Computed values

* MoMnGe (space group I4/mmm): DFT-r2SCAN nearest neighbours (Mn–Ge) 2.58 Å, nearest neighbours (Mo–Ge) 2.60 Å